formula & symmetry & method & E_f [eV atom⁻¹] & experimental value \\
\hline
BiThN & P4/nmm & r²SCAN & -1.40 & - \\
Sr2La2Sb3 & Fdd2 & r²SCAN & -1.33 & - \\
ZnAl2P4 & Pna21 & r²SCAN & -0.50 & - \\
InN2H6F3 & C2/m & HSE06+D3 & -1.23 & - \\
NiLi3H & Pm-3m & r²SCAN & 0.05 & - \\
cubic perovskite silver metaniobate & - & r²SCAN & -2.05 & - \\
BeBaS2 & I-42d & r²SCAN & -1.69 & - \\
diboron trioxide & I-43d & r²SCAN & -2.44 & B2O3 (phase not stated): formation enthalpy = -1272.8 kJ/mol (298 K, crystalline) \\